Simulation summary

* amorphous PrYO3 on a GaN substrate: r2SCAN with hybrid band edges (remark: a learned potential made the glass; this method failed a lab check: barrier for electrons; 4f levels left out) electron barrier 1.75 eV
* Pm-3m BaMoO3(100) on P-43m Cu3VSe4(100): r2SCAN+rVV10 shortest distance across 1.85 Å